Computed values

| Crystal | Symmetry | System | Theory | Remark | Conduction band minimum below the vacuum level [eV] |
|---|---|---|---|---|---|
| BiInSe3 | - | neutral In antisite on the Bi site in a sheet, 35-atom cell | DFT-PBEsol | doubtful | 4.67 |
| GeSb2Se2Te2 | R3m | sheet, 2 layers | HSEsol | doubtful | 5.80 |
| GaAlP2 | P3m1, #156 | (11-20) face, 3.8 Å film | DFT-r2SCAN | - | 3.70 |
| Cs2SnBr2I4 | I4/mmm, #139 | (101) face, 6.8 Å film | DFT-PBE | - | 4.88 |